When ordered Hf0.5Zr0.5O2 [P21, #4] (+2.4% biaxial strain in the (001) plane, other dimensions held) is calculated with PET-OMAD-S (machine-learned potential), the strain energy Es is 19.93 meV per atom and the average in-plane stress (tensile positive) is 11.68 GPa.

When Y3In5N8 [Cmm2, #35] (-2.4% biaxial strain in the (001) plane) is calculated with LDA, the strain energy Es is 18.64 meV per atom and the average in-plane stress (tensile positive) is -9.590 GPa.

We ran PET-OMat-S (machine-learned potential) on ordered Hf1.5Ti0.5NbN3 [C2/m, #12] (-1.5% uniaxial strain along [001]) and found that its strain energy Es is 2.132 meV per atom and its axial stress under uniaxial loading (tensile positive) is -4.244 GPa.

We ran MACE-MPA-0 (machine-learned potential) on NbWAl10 [P312, #149] (+3% biaxial strain in the (0001) plane) and found that its strain energy Es is 21.33 meV per atom and its average in-plane stress (tensile positive) is 6.835 GPa.

When bismuth telluride chloride [P63mc, #186] (+1.5% uniaxial strain along [0001], other dimensions held) is calculated with MACE-MPA-0+D3(BJ) (machine-learned potential), the strain energy Es is 0.679 meV per atom and the axial stress under uniaxial loading (tensile positive) is 0.429 GPa.

We ran bond-order (force field) on Cd2SeTe [P3m1] (-1% uniaxial strain along [1-100]) and found that its strain energy Es is 0.278 meV per atom and its axial stress under uniaxial loading (tensile positive) is -0.406 GPa.

We ran PBEsol on NbCoPb [F-43m, #216] (+4.5% biaxial strain in the (110) plane, other dimensions held) and found that its strain energy Es is 68.95 meV per atom and its average in-plane stress (tensile positive) is 12.57 GPa.

We ran rigid-ion Morse (force field) on dimagnesium silicate [P-3m1, #164] (-3% biaxial strain in the (10-10) plane) and found that its strain energy Es is 14.37 meV per atom and its average in-plane stress (tensile positive) is -7.135 GPa.

When MgSc2C2 [P-6m2, #187] (-0.5% biaxial strain in the (0001) plane) is calculated with revTPSS, the strain energy Es is 0.850 meV per atom and the average in-plane stress (tensile positive) is -1.257 GPa.

We ran r²SCAN on HfSnO4 [Cmmm, #65] (-1% biaxial strain in the (001) plane) and found that its strain energy Es is 3.154 meV per atom and its average in-plane stress (tensile positive) is -3.843 GPa.

We ran GFN1-xTB (tight binding) on ordered AlP0.75As0.25 [Amm2, #38] (-2.4% biaxial strain in the (001) plane) and found that its strain energy Es is 8.010 meV per atom and its average in-plane stress (tensile positive) is -2.573 GPa.

We ran r²SCAN on TiSiN2O [P21, #4] (+1.5% biaxial strain in the (001) plane) and found that its strain energy Es is 3.325 meV per atom and its average in-plane stress (tensile positive) is 2.752 GPa.

When gallium(II) chloride [Pnna, #52] (-1.5% biaxial strain in the (001) plane) is calculated with PBEsol, the strain energy Es is 1.145 meV per atom and the average in-plane stress (tensile positive) is -0.510 GPa.

When RuNbO4 [Cmmm, #65] (+2% biaxial strain in the (001) plane, other dimensions held) is calculated with SevenNet-0 (machine-learned potential), the strain energy Es is 11.57 meV per atom and the average in-plane stress (tensile positive) is 7.601 GPa.

When NaAuTe [P63/mmc] (-1% uniaxial strain along [0001]) is calculated with MACE-MPA-0 (machine-learned potential), the strain energy Es is 0.207 meV per atom and the axial stress under uniaxial loading (tensile positive) is -0.237 GPa.

We ran vdW-DF-cx on gray selenium (Se) (-1.2% biaxial strain in the (10-10) plane) and found that its strain energy Es is 1.549 meV per atom and its average in-plane stress (tensile positive) is -0.819 GPa.

When GeSc2Se2Te2 [Imm2, #44] (-1% biaxial strain in the (001) plane) is calculated with LDA, the strain energy Es is 3.170 meV per atom and the average in-plane stress (tensile positive) is -1.864 GPa.

When Ag3Sb [Pmm2, #25] (+1.5% shear strain between [001] and [010]) is calculated with SevenNet-l3i5 (machine-learned potential), the strain energy Es is 0.207 meV per atom and the tangential stress is 0.218 GPa.

We ran PBE+D3(BJ) on ordered AlTe0.25Se0.25S0.5 [P3m1, #156] (-0.75% uniaxial strain along [1-100]) and found that its strain energy Es is 0.420 meV per atom and its axial stress under uniaxial loading (tensile positive) is -0.662 GPa.

When LiCuBi2S6 [R3, #146] (+2.4% biaxial strain in the (0001) plane) is calculated with MACE-MPA-0 (machine-learned potential), the strain energy Es is 5.310 meV per atom and the average in-plane stress (tensile positive) is 1.573 GPa.

We ran LDA on ordered In0.5Ga0.5Se0.75Te0.25 [P3m1, #156] (+1.5% biaxial strain in the (0001) plane, other dimensions held) and found that its strain energy Es is 3.405 meV per atom and its average in-plane stress (tensile positive) is 1.291 GPa.

We ran HSEsol on Zn2HfSnN4 [Pc, #7] (+1.5% uniaxial strain along [010]) (remark: doubtful: it includes the strain energy of another functional's geometry) and found that its strain energy Es is 4.519 meV per atom.

When FePI [Pmn21, #31] (+2% uniaxial strain along [010], other dimensions held) is calculated with r²SCAN, the strain energy Es is 2.324 meV per atom and the axial stress under uniaxial loading (tensile positive) is 2.033 GPa.

When zeta′-Au5Sn (-4.5% uniaxial strain along [1-100]) is calculated with PET-OMat-S (machine-learned potential), the strain energy Es is 5.062 meV per atom and the axial stress under uniaxial loading (tensile positive) is -2.459 GPa.

We ran PBE on Ga2SiO5 [Pnnm, #58] (+1% biaxial strain in the (010) plane) and found that its strain energy Es is 1.584 meV per atom and its average in-plane stress (tensile positive) is 2.238 GPa.

When ordered SnS1.25Se0.75 [Cm, #8] (-1.5% biaxial strain in the (100) plane) is calculated with LDA, the strain energy Es is 2.602 meV per atom and the average in-plane stress (tensile positive) is -1.228 GPa.

When ordered Sn0.25Ge0.5625Si0.1875 [P3m1, #156] (+1.5% uniaxial strain along [0001]) is calculated with GFN1-xTB (tight binding), the strain energy Es is 1.759 meV per atom and the axial stress under uniaxial loading (tensile positive) is 1.383 GPa.

When CZGSe [I-4, #82] (-1% uniaxial strain along [110]) is calculated with PBEsol, the strain energy Es is 0.562 meV per atom and the axial stress under uniaxial loading (tensile positive) is -0.807 GPa.

We ran PET-MAD-S 1.6 (machine-learned potential) on TaNbV3Mn [R3m, #160] (-2% biaxial strain in the (0001) plane) and found that its strain energy Es is 10.15 meV per atom and its average in-plane stress (tensile positive) is -5.533 GPa.

We ran PET-OMAD-S (machine-learned potential) on InGa4AlP6 [Cm, #8] (+1.5% biaxial strain in the (100) plane, other dimensions held) and found that its strain energy Es is 5.210 meV per atom and its average in-plane stress (tensile positive) is 2.563 GPa.

We ran MACE-MPA-0+D3(BJ) (machine-learned potential) on ordered HgS0.6Se0.4 [R3m, #160] (+2% biaxial strain in the (0001) plane, other dimensions held) and found that its strain energy Es is 7.257 meV per atom and its average in-plane stress (tensile positive) is 2.025 GPa.

When Ge3SiO8 [C2] (+1% uniaxial strain along [100]) is calculated with PBE, the strain energy Es is 0.265 meV per atom and the axial stress under uniaxial loading (tensile positive) is 0.429 GPa.